Y3CoGa10 (Pmmm)
functional: PBE
maximum local spin moment: 0.000 μ_B

Sc₃InN₄ (Pmmm)
functional: PET-MAD-S 1.6 (machine-learned potential)
arithmetic mean of the Voigt and Reuss shear moduli: 138.3 GPa
isotropic Young's modulus in the Voigt–Reuss–Hill (VRH) scheme: 334.9 GPa
Poisson's ratio (Hill): 0.210
vL (polycrystal): 8.317 km/s
polycrystalline shear wave velocity: 5.037 km/s
elastic Debye temperature θD: 731.3 K